Relaxed structures from a DFT study of these cases:
- a Si vacancy with added H near the interface of amorphous SiO2 on amorphous InGaZnO4
- a Si vacancy near the interface of amorphous SiO2 on amorphous InGaZnO4

They can include metastable forms and reference structures, such as a clean host or a free molecule. Learned potentials proposed many of the starting structures, and made any amorphous part.

A periodic cell (Ga20HIn20O150Si34Zn20, charge +2, net moment 1 μB), relaxed in r2SCAN:
245
Lattice="11 0 0 0 11 0 0 0 26.3236" pbc="T T T"
Si 9.323 10.114 0.081
O 4.749 10.31 0.079
O 7.63 9.995 0.168
O 6.729 1.919 0.436
O 9.77 0.578 0.461
Zn 0.461 5.817 0.539
O 1.559 7.506 0.513
Zn 8.845 2.177 0.59
O 4.647 3.782 0.585
Ga 6.285 0.177 0.727
O 2.167 2.543 0.728
O 2.095 10.444 0.834
In 5.405 5.833 0.9
O 9.555 6.059 0.97
O 6.628 7.516 1.138
O 10.014 9.069 1.15
In 8.622 7.606 1.854
Ga 0.923 8.773 1.863
Zn 3.03 3.906 1.961
In 1.918 1.048 2.191
O 9.073 3.282 2.155
O 1.089 4.78 2.172
O 6.061 10.822 2.504
O 4.317 5.457 2.677
Zn 4.636 9.413 2.683
Ga 10.714 3.664 2.833
O 2.74 8.491 2.825
O 10.983 7.548 3.088
O 6 2.89 3.172
O 0.728 10.27 3.177
O 0.477 2.07 3.329
O 3.162 2.559 3.442
Zn 7.86 2.578 3.43
O 3.524 10.965 3.356
O 8.155 8.579 3.637
Zn 3.692 7.028 3.736
Ga 5.57 4.565 3.777
Zn 0.837 5.968 3.824
Zn 7.469 10.349 3.809
O 7.03 5.684 3.904
In 5.048 1.25 4.025
Ga 2.27 9.852 4.131
O 8.554 0.929 4.186
O 5.143 8.28 4.295
O 10.368 4.612 4.457
In 10.638 0.645 4.613
Zn 6.861 7.463 4.837
In 9.955 8.251 4.764
O 2.411 6.199 4.947
Ga 2.533 2.218 5.156
O 6.272 10.949 5.291
O 1.689 0.585 5.444
O 4.794 4.62 5.446
In 8.413 4.981 5.36
O 7.317 3.206 5.573
O 2.597 9.076 5.724
O 10.052 10.011 5.775
O 4.208 1.839 5.942
O 8.612 6.991 5.856
Zn 5.124 9.393 5.967
O 0.194 7.179 6.13
O 1.834 3.607 6.179
Zn 10.881 3.745 6.228
In 7.924 1.248 6.304
O 10.128 1.93 6.264
Ga 3.154 4.973 6.262
Ga 1.946 7.532 6.45
Ga 5.659 3.558 6.753
O 6.232 8.023 6.988
O 9.489 4.814 7.29
In 2.079 10.547 7.28
O 3.128 6.461 7.408
Ga 9.958 6.713 7.462
O 6.182 1.904 7.582
O 4.267 10.182 7.553
Ga 4.583 1.004 7.719
O 6.588 4.928 7.715
Zn 9.897 9.976 7.697
O 3.97 3.977 7.806
O 7.895 10.713 7.899
Zn 5.381 6.531 8.059
Ga 7.453 8.851 8.088
Zn 10.509 1.779 8.239
O 1.63 8.695 8.236
O 9.198 8.227 8.281
O 0.327 0.044 8.415
O 2.823 1.306 8.399
O 8.638 2.235 8.381
Ga 2.52 3.131 8.546
Ga 7.985 4.006 8.603
O 0.337 6.241 8.738
O 0.677 3.312 8.809
Ga 7.121 1.17 9.246
In 2.251 7.006 9.37
O 4.428 7.545 9.471
O 5.209 0.627 9.648
Ga 10.759 4.747 9.595
In 4.775 9.561 9.721
O 6.84 8.908 9.836
O 6.878 3.049 9.918
O 8.916 4.985 9.908
Zn 0.861 9.608 9.9
O 3.321 3.131 10.337
Zn 5.178 3.817 10.377
O 6.09 5.662 10.729
O 2.855 10.096 10.695
In 3.087 1.118 10.83
O 3.153 5.783 10.768
O 10.256 10.259 10.752
O 7.758 0.504 10.914
O 1.288 8.062 11.105
In 8.364 9.415 11.176
O 0.45 4.956 11.301
Ga 7.874 5.769 11.267
Ga 4.673 6.704 11.266
O 9.75 2.478 11.36
Zn 2.289 4.269 11.55
Ga 10.521 0.837 11.713
O 1.228 1.541 11.841
In 7.748 2.463 11.836
O 8.772 7.301 11.786
O 4.7 8.5 11.995
O 5.622 2.684 12.183
In 0.184 6.848 12.391
Zn 10.474 3.825 12.57
O 7.736 4.524 12.654
In 2.608 8.931 12.668
O 3.575 1.215 12.95
O 4.501 5.671 13.111
O 7.439 9.258 13.278
Ga 5.587 9.473 13.326
O 9.827 10.977 13.284
O 5.949 0.307 13.351
Si 5.058 1.677 13.383
O 2.163 6.877 13.441
O 2.36 4.146 13.486
O 10.247 5.465 13.624
O 10.449 8.41 13.619
In 5.983 4.295 13.728
O 1.355 10.259 13.706
Zn 8.579 7.746 13.825
In 1.791 1.921 13.906
Si 3.04 5.581 13.934
Zn 7.873 0.097 14.049
O 8.17 2.012 14.015
O 10.788 2.651 14.082
Si 10.82 9.912 14.069
O 4.116 9.276 14.452
O 6.124 7.206 14.631
O 5.206 2.646 14.658
Si 9.408 2.563 14.948
Si 9.7 5.478 15.171
O 6.144 6.129 15.186
O 8.964 4.041 15.436
O 8.666 6.685 15.357
O 3.397 5.619 15.514
O 10.369 10.084 15.629
O 2.226 1.722 15.83
O 0.011 5.551 16.108
Si 4.237 9.639 16.062
O 5.434 10.736 16.099
O 9.729 1.601 16.205
O 7.915 10.82 16.341
Si 9.534 0.051 16.614
O 2.911 10.289 16.694
O 4.813 8.362 16.847
H 7.485 6.826 16.976
Si 2.542 0.848 17.119
O 4.481 3.807 17.058
Si 3.513 5.093 17.058
Si 6.528 0.242 17.171
O 6.347 1.833 17.366
O 6.712 6.497 17.459
O 2.023 4.777 17.606
Si 0.537 5.438 17.616
Si 4.984 2.551 17.936
Si 5.387 7.296 17.936
O 3.821 1.428 17.951
O 4.211 6.189 18.029
O 1.288 0.841 18.139
O 9.911 10.761 18.137
O 0.616 6.948 18.206
O 10.516 4.553 18.504
O 6.463 10.499 18.6
Si 10.947 0.684 19.008
O 10.124 2.054 19.24
O 5.795 8.067 19.306
O 5.358 3.067 19.424
O 2.611 8.134 19.515
Si 1.187 7.368 19.65
Si 10.32 3.561 19.764
Si 5.878 9.613 19.834
O 4.345 9.97 20.224
O 0.283 0.004 20.416
O 3.116 3.955 20.423
O 0.182 8.371 20.43
O 1.409 6.027 20.512
O 0.638 3.534 20.683
Si 4.698 3.834 20.673
O 9.078 4.056 20.699
O 5.242 5.356 20.832
Si 3.34 8.836 20.789
Si 1.784 4.571 21.073
O 6.722 9.829 21.184
Si 0.616 9.691 21.283
O 4.072 7.678 21.672
O 2.192 9.574 21.652
O 4.963 3.02 22.04
Si 5.015 6.416 22.035
Si 8.815 3.951 22.291
O 6.488 6.952 22.384
O 7.536 3.025 22.579
O 1.925 4.73 22.67
O 10.836 9.784 22.673
Si 6.756 10.374 22.734
O 8.899 8.036 22.846
O 6.062 0.829 22.871
Si 6.098 2.425 23.015
O 10.164 3.418 23.003
O 8.541 5.404 23.031
O 8.34 10.608 23.041
Si 7.847 6.881 23.21
O 4.368 5.598 23.307
Si 9.439 9.481 23.378
O 6.101 9.356 23.788
Si 2.922 5.081 23.875
O 5.755 2.871 24.542
Si 10.577 3.442 24.571
O 2.353 6.363 24.712
O 0.747 2.36 24.828
O 2.975 3.723 24.782
O 7.557 6.928 24.821
O 9.703 9.477 24.968
O 2.825 9.111 25.078
O 2.996 0.941 25.152
O 10.907 4.939 25.159
O 9.14 3.179 25.324
Si 2.257 2.396 25.428
In 8.706 5.278 25.608
In 6.181 8.477 25.603
Si 2.752 7.592 25.69
Si 3.148 10.49 25.907
Si 5.948 3.228 26.103
O 4.308 7.301 26.162
O 6.883 4.565 26.318

A periodic cell (Ga20HIn20O150Si34Zn20, charge -1), relaxed in r2SCAN:
245
Lattice="11 0 0 0 11 0 0 0 26.3236" pbc="T T T"
O 6.892 4.543 0.004
O 4.78 10.304 0.026
Si 9.327 10.072 0.087
O 7.635 9.964 0.155
O 9.766 0.551 0.398
O 6.733 1.889 0.403
O 1.556 7.485 0.519
Zn 8.854 2.147 0.633
O 4.651 3.754 0.559
Zn 0.458 5.786 0.603
Ga 6.299 0.152 0.729
O 2.185 2.521 0.727
O 2.136 10.456 0.81
In 5.415 5.797 0.937
O 9.552 6.036 0.986
O 6.657 7.469 1.151
O 10.007 9.04 1.166
In 8.647 7.574 1.917
Ga 0.934 8.71 1.923
Zn 2.997 3.892 2.001
In 1.922 1.015 2.206
O 9.035 3.245 2.194
O 1.062 4.738 2.203
O 6.082 10.767 2.488
O 4.315 5.401 2.68
Zn 4.654 9.365 2.742
O 2.735 8.456 2.833
Ga 10.687 3.616 2.872
O 10.957 7.474 3.085
O 0.754 10.239 3.134
O 6.004 2.842 3.15
O 0.423 1.997 3.279
O 3.543 10.928 3.323
O 3.132 2.532 3.445
Zn 7.867 2.499 3.511
O 8.171 8.547 3.682
Ga 5.57 4.507 3.795
Zn 3.677 6.99 3.762
O 7.029 5.628 3.919
Zn 0.791 5.908 3.945
Zn 7.429 10.291 3.88
In 5.062 1.202 4.018
O 8.571 0.828 4.244
Ga 2.269 9.854 4.154
O 5.157 8.202 4.284
O 10.363 4.523 4.506
In 10.66 0.619 4.664
In 9.969 8.195 4.798
O 2.432 6.128 4.929
Zn 6.852 7.399 4.911
Ga 2.595 2.213 5.197
O 6.176 10.871 5.28
O 1.774 0.561 5.375
In 8.399 4.929 5.405
O 4.782 4.582 5.452
O 7.305 3.131 5.551
O 2.669 9.01 5.699
O 8.614 6.95 5.848
O 10.569 9.856 5.778
O 4.302 1.897 5.911
Zn 5.061 9.306 6.003
O 0.21 6.999 6.075
O 1.881 3.575 6.248
O 10.133 1.868 6.31
Ga 3.174 4.984 6.297
In 7.952 1.239 6.385
Zn 10.896 3.661 6.354
Ga 1.906 7.535 6.514
Ga 5.639 3.497 6.748
O 6.25 7.949 6.98
O 9.472 4.768 7.286
In 2.026 10.491 7.254
O 3.046 6.409 7.432
Ga 10.009 6.627 7.486
O 8.174 10.508 7.511
O 6.17 1.828 7.617
O 6.628 4.908 7.621
O 4.257 10.14 7.58
Ga 4.544 0.957 7.696
Zn 10.052 9.83 7.673
O 4.018 3.913 7.902
Ga 7.527 8.842 7.97
O 2.767 1.289 8.133
O 1.568 8.624 8.154
O 9.233 8.118 8.275
Zn 10.392 1.666 8.351
Zn 5.659 6.597 8.367
O 0.349 0.007 8.457
O 8.526 2.22 8.457
Ga 2.422 3.035 8.481
Ga 7.969 4.027 8.617
O 0.578 3.267 8.733
O 0.375 6.157 8.733
Ga 6.875 1.435 9.439
In 2.271 6.978 9.388
O 4.343 7.648 9.475
Ga 10.767 4.695 9.638
O 5.065 0.703 9.664
O 6.867 9.075 9.686
In 4.771 9.614 9.796
O 6.663 3.293 9.896
Zn 4.873 4.088 9.898
O 8.934 4.971 9.906
Zn 0.949 9.71 10.01
O 3.154 3.031 10.254
O 6.235 6.076 10.409
O 3.446 5.564 10.519
O 2.845 10.194 10.768
O 10.297 10.354 10.819
O 7.706 0.657 10.893
In 3.245 1.177 11.104
O 1.385 8.033 11.077
In 8.383 9.547 11.066
Ga 7.901 5.905 11.21
O 0.535 5.007 11.279
Ga 4.731 6.744 11.294
O 9.718 2.575 11.396
Zn 2.352 4.283 11.51
O 8.923 7.364 11.656
Ga 10.536 0.947 11.759
O 1.254 1.631 11.94
In 7.668 2.661 11.857
O 4.704 8.551 11.983
O 5.594 2.38 12.082
In 0.088 6.942 12.323
Zn 10.576 3.856 12.585
O 7.563 4.675 12.556
In 2.651 8.947 12.73
O 4.441 5.694 12.965
O 7.572 9.424 13.03
O 3.591 1.258 13.204
O 9.902 0.118 13.346
O 2.341 4.184 13.442
O 2.136 6.901 13.423
Si 5.16 1.673 13.475
Ga 5.718 9.173 13.5
O 5.895 0.21 13.646
O 10.267 5.49 13.591
O 10.42 8.488 13.586
O 1.379 10.262 13.741
Zn 7.868 0.21 13.778
Zn 8.492 7.795 13.838
Si 3.041 5.618 13.865
O 6.49 7.41 13.921
In 1.8 2.037 13.995
O 8.188 2.103 13.977
In 6.058 4.646 14.022
Si 10.828 9.962 14.072
O 10.805 2.726 14.161
O 4.082 9.213 14.504
O 5.384 2.803 14.61
Si 9.391 2.617 14.956
O 6.092 6.477 14.974
Si 9.759 5.525 15.153
O 8.952 4.11 15.429
O 3.43 5.566 15.444
O 8.86 6.79 15.4
O 10.376 10.124 15.64
O 2.153 1.973 15.961
O 0.111 5.45 16.07
Si 4.094 9.67 16.079
O 9.636 1.625 16.219
O 5.369 10.651 16.24
H 7.079 6.961 16.449
O 7.889 10.762 16.433
Si 9.489 0.058 16.604
O 2.774 10.457 16.571
O 4.509 3.742 16.999
Si 3.614 5.083 16.983
Si 2.489 0.97 17.14
O 4.381 8.431 17.05
Si 6.515 0.169 17.226
O 6.872 7.309 17.337
O 6.341 1.772 17.402
O 2.142 4.853 17.633
Si 0.615 5.409 17.579
Si 4.992 2.522 17.926
O 4.47 6.091 17.917
Si 5.371 7.44 17.87
O 3.798 1.438 18.003
O 9.92 10.778 18.128
O 1.28 0.926 18.219
O 0.614 6.919 18.195
O 10.626 4.498 18.497
O 6.442 10.491 18.697
Si 10.918 0.69 19.022
O 10.076 2.043 19.309
O 5.367 3.091 19.404
O 5.662 8.046 19.374
O 2.603 8.083 19.545
Si 1.166 7.335 19.64
Si 10.354 3.553 19.77
Si 5.837 9.58 19.884
O 4.315 9.97 20.323
O 3.125 3.958 20.446
O 0.157 8.343 20.413
O 0.25 10.979 20.424
O 1.366 6 20.523
O 0.658 3.49 20.715
Si 4.71 3.83 20.662
O 9.126 4.1 20.705
Si 3.32 8.799 20.817
O 5.252 5.347 20.851
Si 1.784 4.558 21.085
O 6.701 9.776 21.235
Si 0.584 9.659 21.272
O 4.028 7.642 21.728
O 2.151 9.526 21.666
O 4.989 2.991 22.016
Si 5.006 6.399 22.052
Si 8.832 3.942 22.287
O 6.474 6.944 22.404
O 7.563 2.985 22.535
O 1.927 4.736 22.681
O 10.81 9.749 22.668
O 8.89 8 22.848
Si 6.742 10.338 22.768
O 6.07 0.808 22.896
Si 6.122 2.408 23.001
O 10.168 3.413 23.023
O 8.519 5.377 23.038
O 8.327 10.571 23.081
Si 7.833 6.854 23.226
O 4.382 5.56 23.323
Si 9.428 9.44 23.395
O 6.087 9.327 23.823
Si 2.929 5.067 23.889
O 5.792 2.889 24.516
Si 10.581 3.43 24.595
O 2.372 6.353 24.72
O 0.755 2.347 24.831
O 2.978 3.702 24.776
O 7.556 6.902 24.833
O 9.711 9.409 24.977
O 3.014 0.932 25.118
O 2.844 9.089 25.08
O 10.918 4.925 25.18
Si 2.268 2.376 25.435
O 9.151 3.159 25.35
In 8.711 5.259 25.637
In 6.183 8.451 25.643
Si 2.76 7.578 25.713
Si 3.175 10.484 25.892
Si 5.959 3.208 26.095
O 4.312 7.277 26.195

A periodic cell (Ga20HIn20O150Si34Zn20, charge +1), relaxed in r2SCAN:
245
Lattice="11 0 0 0 11 0 0 0 26.3236" pbc="T T T"
O 4.779 10.318 0.028
Si 9.328 10.11 0.075
O 7.635 9.998 0.171
O 9.786 0.574 0.429
O 6.743 1.922 0.459
O 1.566 7.515 0.515
Zn 8.858 2.163 0.627
O 4.652 3.771 0.59
Zn 0.47 5.82 0.553
Ga 6.291 0.18 0.733
O 2.173 2.553 0.727
O 2.133 10.466 0.83
In 5.412 5.823 0.903
O 9.566 6.06 0.975
O 6.66 7.487 1.126
O 10.021 9.061 1.134
In 8.644 7.602 1.882
Ga 0.919 8.768 1.888
Zn 3.016 3.92 1.978
In 1.911 1.058 2.192
O 9.052 3.313 2.154
O 1.086 4.797 2.185
O 6.037 10.821 2.497
O 4.304 5.47 2.671
Zn 4.609 9.43 2.713
Ga 10.694 3.689 2.836
O 2.704 8.507 2.842
O 10.949 7.55 3.091
O 5.978 2.912 3.166
O 0.713 10.286 3.166
O 0.455 2.085 3.301
O 3.147 2.562 3.432
Zn 7.842 2.605 3.438
O 3.509 10.979 3.365
O 8.147 8.595 3.639
Zn 3.672 7.042 3.744
Ga 5.558 4.585 3.787
Zn 7.447 10.364 3.813
O 7.013 5.713 3.903
Zn 0.818 5.983 3.862
In 5.033 1.273 4.031
O 8.536 0.942 4.162
Ga 2.243 9.887 4.155
O 5.121 8.293 4.286
O 10.336 4.649 4.443
In 10.614 0.678 4.607
Zn 6.847 7.495 4.843
In 9.945 8.272 4.781
O 2.398 6.236 4.959
Ga 2.507 2.236 5.148
O 6.241 10.97 5.282
O 1.675 0.594 5.434
O 4.769 4.65 5.445
In 8.388 5.013 5.376
O 7.297 3.232 5.553
O 2.61 9.105 5.736
O 10.061 10.034 5.775
O 4.178 1.867 5.938
O 8.605 7.019 5.864
Zn 5.085 9.438 5.959
O 1.787 3.647 6.098
O 0.2 7.202 6.141
O 10.112 1.955 6.241
Zn 10.849 3.757 6.213
In 7.933 1.284 6.292
Ga 3.113 4.982 6.253
Ga 1.945 7.583 6.51
Ga 5.629 3.581 6.755
O 6.217 8.055 6.936
O 9.486 4.846 7.287
In 2.05 10.584 7.301
O 3.142 6.468 7.418
Ga 9.968 6.734 7.474
O 6.161 1.921 7.556
O 4.247 10.223 7.565
Ga 4.548 1.048 7.721
O 6.575 4.969 7.671
Zn 9.889 10.007 7.702
O 3.924 3.987 7.778
Zn 5.311 6.558 7.937
O 7.877 10.722 7.864
Ga 7.438 8.861 8.058
Zn 10.502 1.815 8.237
O 1.66 8.693 8.23
O 9.188 8.247 8.28
O 0.308 0.065 8.426
O 2.805 1.346 8.423
O 8.608 2.262 8.371
Ga 2.536 3.16 8.629
Ga 7.958 4.036 8.587
O 0.691 3.344 8.833
O 0.357 6.261 8.754
Ga 7.097 1.199 9.2
In 2.267 7.024 9.416
O 4.449 7.596 9.406
Ga 10.767 4.771 9.616
O 5.18 0.69 9.652
In 4.77 9.627 9.72
O 6.833 8.915 9.81
O 6.819 3.108 9.88
O 8.921 4.988 9.894
Zn 0.919 9.671 9.936
O 3.338 3.197 10.409
Zn 5.21 3.874 10.624
O 2.847 10.17 10.705
O 7.757 0.521 10.837
O 6.149 5.699 10.827
In 3.157 1.175 10.912
O 3.256 5.866 10.875
O 10.321 10.253 10.868
O 1.343 8.069 11.128
In 8.392 9.467 11.102
Ga 4.788 6.856 11.156
O 0.443 5.018 11.331
Ga 7.933 5.801 11.288
O 9.814 2.478 11.371
Zn 2.282 4.368 11.584
In 7.794 2.462 11.672
O 8.877 7.317 11.741
Ga 10.587 0.854 11.755
O 1.285 1.575 11.914
O 4.69 8.6 11.912
O 5.787 2.725 12.285
In 0.126 6.947 12.383
Zn 10.34 3.925 12.572
O 8.007 4.47 12.603
In 2.626 8.949 12.675
O 3.647 1.411 13.024
O 7.535 9.356 13.159
O 4.521 5.76 13.27
O 9.88 0.109 13.386
O 5.926 0.279 13.444
Ga 5.671 9.294 13.37
Si 5.172 1.738 13.456
O 2.391 4.226 13.523
O 2.126 6.929 13.527
O 6.328 7.222 13.649
O 10.291 5.554 13.698
O 10.379 8.464 13.666
O 1.362 10.243 13.72
Zn 8.479 7.737 13.786
Zn 7.868 0.152 13.947
In 1.827 2.055 13.927
O 8.177 2.091 14.058
O 10.812 2.799 14.143
Si 2.976 5.653 14.062
Si 10.824 9.949 14.103
In 6.817 4.036 14.263
O 5.657 6.192 14.253
O 4.117 9.247 14.426
O 5.401 2.667 14.771
Si 9.458 2.575 14.972
Si 9.672 5.541 15.192
O 8.83 4.079 15.387
O 8.572 6.677 15.366
O 3.303 5.647 15.631
O 10.413 10.129 15.679
O 2.181 1.812 15.868
Si 4.176 9.625 16.03
O 5.417 10.665 16.141
O 10.924 5.462 16.188
O 9.735 1.647 16.253
O 7.917 10.857 16.323
Si 9.527 0.074 16.629
H 7.288 6.719 16.569
O 2.843 10.329 16.594
O 4.61 8.335 16.866
O 6.484 6.399 17.023
Si 2.495 0.859 17.099
O 4.415 3.763 17.109
Si 3.464 5.062 17.142
Si 6.526 0.212 17.166
O 6.309 1.802 17.378
O 1.97 4.741 17.691
Si 0.48 5.385 17.685
Si 5.346 7.232 17.801
O 3.781 1.374 17.965
Si 4.94 2.497 17.959
O 1.246 0.827 18.13
O 4.183 6.14 18.111
O 0.529 6.909 18.238
O 9.867 10.763 18.16
O 10.463 4.5 18.569
O 6.525 10.472 18.596
Si 10.928 0.652 19.03
O 5.936 7.978 19.136
O 10.102 2.01 19.31
O 5.326 2.99 19.452
O 2.567 8.07 19.485
Si 1.14 7.327 19.664
Si 10.3 3.512 19.833
Si 5.935 9.497 19.754
O 4.383 9.831 20.102
O 0.306 10.964 20.423
O 3.115 3.954 20.454
O 1.361 5.987 20.522
O 0.168 8.343 20.462
O 0.636 3.492 20.725
Si 4.693 3.777 20.701
Si 3.355 8.758 20.726
O 9.055 4.013 20.751
O 5.3 5.273 20.856
Si 1.772 4.548 21.1
O 6.718 9.713 21.146
Si 0.65 9.658 21.295
O 4.097 7.601 21.598
O 2.24 9.53 21.611
Si 5.046 6.363 22.025
O 4.934 2.954 22.066
Si 8.795 3.916 22.343
O 6.51 6.919 22.378
O 7.51 2.998 22.627
O 1.918 4.734 22.69
O 10.89 9.748 22.697
Si 6.782 10.307 22.68
O 6.083 0.764 22.808
O 8.936 7.995 22.835
O 8.373 10.563 22.945
Si 6.081 2.354 23.029
O 10.152 3.385 23.034
O 8.538 5.375 23.064
Si 7.862 6.864 23.221
O 4.377 5.576 23.303
Si 9.463 9.451 23.358
O 6.158 9.309 23.767
Si 2.928 5.086 23.887
O 5.722 2.759 24.561
Si 10.585 3.436 24.599
O 2.373 6.38 24.708
O 0.762 2.356 24.828
O 2.985 3.731 24.79
O 7.577 6.934 24.826
O 9.68 9.473 24.951
O 3.013 0.952 25.137
O 2.835 9.119 25.075
O 10.925 4.936 25.166
Si 2.269 2.4 25.434
O 9.155 3.178 25.359
In 8.711 5.272 25.631
In 6.202 8.478 25.615
Si 2.763 7.604 25.7
Si 3.17 10.502 25.898
Si 5.941 3.204 26.102
O 6.857 4.562 26.245
O 4.317 7.309 26.172

A periodic cell (Ga20HIn20O150Si34Zn20, charge +1), relaxed in r2SCAN:
245
Lattice="11 0 0 0 11 0 0 0 26.3236" pbc="T T T"
O 4.779 10.315 0.036
Si 9.333 10.114 0.08
O 7.64 9.997 0.169
O 9.784 0.579 0.439
O 6.738 1.916 0.426
O 1.57 7.505 0.512
Zn 8.854 2.171 0.61
O 4.659 3.774 0.57
Zn 0.473 5.812 0.562
Ga 6.293 0.178 0.738
O 2.179 2.547 0.729
O 2.131 10.461 0.831
In 5.416 5.821 0.912
O 9.569 6.057 0.978
O 6.658 7.49 1.131
O 10.025 9.059 1.134
In 8.647 7.601 1.879
Ga 0.924 8.759 1.888
Zn 3.014 3.912 1.984
In 1.913 1.051 2.198
O 9.045 3.298 2.155
O 1.079 4.782 2.188
O 6.049 10.809 2.501
O 4.306 5.45 2.673
Zn 4.624 9.414 2.723
Ga 10.688 3.671 2.839
O 2.718 8.493 2.836
O 10.953 7.54 3.089
O 5.978 2.882 3.164
O 0.719 10.274 3.164
O 0.445 2.065 3.298
O 3.139 2.557 3.446
Zn 7.845 2.577 3.445
O 3.518 10.968 3.363
O 8.144 8.575 3.644
Zn 3.67 7.024 3.747
Ga 5.557 4.554 3.788
Zn 7.449 10.344 3.829
O 7.013 5.679 3.91
Zn 0.805 5.967 3.869
In 5.042 1.248 4.048
Ga 2.25 9.874 4.147
O 8.534 0.92 4.185
O 5.127 8.266 4.297
O 10.339 4.618 4.455
In 10.614 0.664 4.618
In 9.94 8.253 4.782
Zn 6.844 7.458 4.851
O 2.398 6.202 4.952
Ga 2.522 2.224 5.167
O 6.24 10.935 5.3
O 1.681 0.585 5.431
O 4.769 4.615 5.445
In 8.384 4.977 5.388
O 7.287 3.2 5.564
O 2.598 9.081 5.723
O 10.084 10.009 5.782
O 8.594 6.991 5.861
O 4.193 1.849 5.951
Zn 5.089 9.39 5.982
O 0.188 7.155 6.118
O 1.809 3.616 6.168
Zn 10.856 3.736 6.23
In 7.924 1.26 6.324
O 10.11 1.936 6.254
Ga 3.131 4.982 6.266
Ga 1.927 7.561 6.493
Ga 5.623 3.549 6.763
O 6.205 8.013 6.987
O 9.483 4.817 7.295
In 2.04 10.556 7.289
O 3.129 6.467 7.414
Ga 9.952 6.712 7.462
O 6.158 1.901 7.59
O 4.234 10.183 7.569
Ga 4.558 1.002 7.74
O 6.572 4.926 7.7
Zn 9.881 9.986 7.709
O 3.94 3.982 7.804
O 7.882 10.699 7.891
Zn 5.349 6.528 8.075
Ga 7.437 8.843 8.075
Zn 10.486 1.786 8.248
O 1.613 8.675 8.201
O 9.184 8.223 8.274
O 0.305 0.046 8.431
O 2.793 1.315 8.395
O 8.596 2.225 8.389
Ga 2.5 3.135 8.558
Ga 7.94 3.988 8.621
O 0.33 6.247 8.742
O 0.66 3.322 8.825
Ga 7.09 1.187 9.274
In 2.245 7.019 9.384
O 4.406 7.561 9.492
Ga 10.73 4.758 9.586
O 5.166 0.642 9.655
In 4.76 9.575 9.73
O 6.82 8.901 9.823
O 6.826 3.065 9.932
O 8.889 4.989 9.898
Zn 0.848 9.637 9.914
O 3.285 3.135 10.349
Zn 5.144 3.837 10.461
O 6.069 5.683 10.713
O 2.831 10.115 10.702
O 3.151 5.788 10.785
O 10.242 10.245 10.826
O 7.69 0.507 10.943
In 3.059 1.133 10.863
O 1.285 8.059 11.097
In 8.327 9.458 11.152
O 0.392 4.974 11.313
Ga 7.839 5.752 11.264
Ga 4.665 6.718 11.3
O 9.69 2.462 11.369
Zn 2.232 4.289 11.522
Ga 10.489 0.843 11.741
In 7.686 2.464 11.848
O 8.721 7.299 11.789
O 1.197 1.564 11.876
O 4.689 8.534 12
O 5.591 2.728 12.219
In 0.185 6.87 12.378
Zn 10.337 3.858 12.538
In 2.585 8.947 12.64
O 7.749 4.518 12.657
O 3.544 1.25 12.99
O 4.551 5.773 13.15
O 7.385 9.236 13.34
O 9.792 10.99 13.339
O 5.908 0.323 13.394
Si 5.038 1.722 13.409
O 2.15 6.908 13.439
Ga 5.548 9.48 13.366
O 2.391 4.203 13.451
O 10.39 8.388 13.64
O 10.217 5.519 13.656
O 1.312 10.217 13.699
Zn 8.532 7.723 13.756
In 1.793 2.079 13.905
In 6.039 4.387 13.925
Si 3.071 5.638 13.909
Zn 7.839 0.113 14.03
O 8.143 2.036 14.06
O 10.757 2.716 14.074
Si 10.784 9.894 14.079
O 4.058 9.277 14.456
O 5.189 2.653 14.693
Si 9.405 2.553 14.96
Si 9.81 5.402 15.204
O 8.818 6.72 15.42
O 9.005 4.038 15.514
O 3.342 5.63 15.502
O 6.064 6.876 15.472
O 6.356 5.487 15.649
O 10.348 10.041 15.653
O 2.099 2.076 15.883
Si 4.034 9.757 16.03
O 0.108 5.514 16.129
H 8.133 6.752 16.118
O 9.744 1.577 16.203
O 5.394 10.633 16.164
O 7.893 10.823 16.341
O 2.721 10.579 16.423
Si 9.516 0.032 16.613
O 6.582 7.463 16.719
O 4.439 3.759 17.038
Si 3.584 5.105 17.009
Si 2.431 1.063 17.062
O 4.177 8.528 17.052
Si 6.507 0.222 17.167
O 6.3 1.81 17.337
O 2.127 4.896 17.702
Si 0.601 5.421 17.657
Si 5.236 7.53 17.739
O 3.756 1.44 17.942
Si 4.951 2.531 17.921
O 4.463 6.145 17.898
O 1.209 0.974 18.118
O 9.89 10.755 18.144
O 0.53 6.931 18.249
O 10.595 4.471 18.496
O 6.495 10.554 18.634
Si 10.907 0.697 19.012
O 5.901 8.078 19.115
O 10.042 2.027 19.317
O 5.339 3.044 19.409
O 2.593 8.017 19.538
Si 1.132 7.327 19.686
Si 10.342 3.533 19.791
Si 5.911 9.581 19.789
O 4.356 9.868 20.147
O 3.135 4.01 20.436
O 0.329 10.992 20.387
O 1.297 5.979 20.548
O 0.168 8.371 20.454
O 0.674 3.458 20.693
Si 4.713 3.821 20.668
O 9.126 4.105 20.714
O 5.312 5.321 20.84
Si 3.351 8.767 20.766
Si 1.775 4.545 21.096
O 6.711 9.756 21.17
Si 0.641 9.693 21.281
O 4.113 7.634 21.646
O 2.222 9.541 21.624
O 4.965 2.986 22.025
Si 5.057 6.379 22.038
Si 8.832 3.958 22.301
O 6.519 6.938 22.394
O 7.542 3.031 22.548
O 1.928 4.718 22.687
O 10.871 9.801 22.675
Si 6.777 10.345 22.708
O 6.094 0.808 22.821
O 8.938 8.027 22.834
Si 6.115 2.404 22.995
O 10.173 3.409 23.012
O 8.562 5.402 23.048
O 8.366 10.593 22.975
Si 7.879 6.884 23.224
O 4.386 5.569 23.298
Si 9.464 9.482 23.363
O 6.146 9.342 23.784
Si 2.936 5.077 23.884
O 5.772 2.837 24.523
Si 10.59 3.441 24.584
O 2.381 6.374 24.7
O 0.764 2.36 24.824
O 2.991 3.722 24.786
O 7.596 6.944 24.828
O 9.7 9.489 24.953
O 3.014 0.947 25.139
O 2.84 9.114 25.077
O 10.928 4.936 25.166
O 9.154 3.177 25.333
Si 2.271 2.396 25.435
In 8.72 5.274 25.629
In 6.202 8.48 25.62
Si 2.767 7.597 25.697
Si 3.171 10.498 25.902
Si 5.955 3.219 26.087
O 4.323 7.301 26.168
O 6.879 4.567 26.275
